Calculations on Ta5VSn2 (P-4m2) with r²SCAN+SOC yield a mean density of states in a window of roughly ±0.4 eV centred on EF of 1.013 states/eV per atom.
Calculations on the beta-PbO2(110) surface (P42/mnm) (film thickness 3.5 Å) with optB88-vdW yield a work function φ of 6.66 eV.
Calculations on a neutral H interstitial in InGa5Al2N8 (C222) (32-atom cell, from the pure elements) with PBEsol yield an E_f of 2.49 eV.
With r2SCAN, we obtain for substitutional Ni on the Ga site (Ni_Ga) in Ga2Se2Te (I41md) (sublattice concentration 1/16) (remark: doubtful: the moment doesn't fit the electron count, so bands are partly filled on this k-mesh) a net spin magnetization integrated over the cell of 1.25 Bohr magnetons and a highest spin moment of any atom of 1.184 Bohr magnetons.
With LDA, we obtain for substitutional Pb on the Hf site (Pb_Hf) (14-fold site) in Hf3AlN (Cmcm) (sublattice concentration 1/18) a mean density of states in a window of roughly ±0.4 eV centred on EF of 0.556 states/eV per atom.
With r2SCAN, we obtain for the Y5RuAg4(110) surface (P4/mmm) (film thickness 9.9 Å) a mean density of states in a window of roughly ±0.2 eV centred on EF of 0.801 states/eV per atom.
Calculations on the (100) surface of MgGa2SiN4 (I-42m) (9.1 Å film) with r2SCAN yield an ionization potential (IP) of 6.08 eV.
With HSE06, we obtain for the TlCdBr3(010) surface (Pnma) (film thickness 4.1 Å) an electron affinity (EA) of 2.58 eV.
Calculations on substitutional Zr on the Np site (Zr_Np) in NpIn3 (Pm-3m) (sublattice concentration 1/8) with PBEsol (remark: doubtful: the moment doesn't fit the electron count, so bands are partly filled on this k-mesh) yield a net spin magnetization integrated over the cell of 4.685 Bohr magnetons and a highest spin moment of any atom of 3.981 Bohr magnetons.
With PBEsol, we obtain for the (111) surface of Cs2ThI6 (Fm-3m) (6.9 Å film) a surface energy per unit area of 0.04 J/m2.
Calculations on the (100) surface of HoPd2Si2 (I4/mmm) (4.1 Å film) with r2SCAN (remark: doubtful: the cell isn't fully relaxed) yield a mean density of states in a window of roughly ±0.2 eV centred on EF of 1.131 states/eV per atom, a degree of spin polarisation around EF of -39.64 % and a highest spin moment of any atom of 3.534 Bohr magnetons.
Calculations on the neutral Cs vacancy (V_Cs) in ordered Cs0.5K0.5CdP (P-3m1) (vs. pure elements, 24 atoms/cell) with HSE06 (remark: doubtful: it includes the strain energy of another functional's geometry) yield an E_f of 2.05 eV.
Calculations on the Ba2Rh(11-20) surface (P-3m1) (film thickness 8.8 Å) with r2SCAN yield a surface energy per unit area of 0.37 J/m2.
Calculations on the Sc3HfC2S2(11-20) surface (P3m1) (film thickness 5.1 Å) with HISS (remark: doubtful: it includes the strain energy of another functional's geometry) yield a surface energy per unit area of 2.20 J/m2.
With LDA, we obtain for the K2SCl6(110) surface (C2/m) (film thickness 11.1 Å) (remark: doubtful: it includes the strain energy of another functional's geometry) a surface energy per unit area of 0.13 J/m2.
Calculations on the BaSr2Ca4(11-20) surface (P3m1) (film thickness 10.0 Å) with r²SCAN+SOC yield a work function φ of 2.60 eV.